Simulation summary

| Formula | Case | Theory | Remark | Segregation energy relative to a substitutional site in bulk Cu (negative = favorable segregation) [eV] |
|---|---|---|---|---|
| Cu(Mo) Σ11 (113)/[1-10] symmetric tilt grain boundary, fcc Cu host with Mo at the boundary | replacing copper 2.2 Å from the grain-boundary plane, one solute atom for every 0.85 nm² | r2SCAN | this method missed its lab check | -0.12 |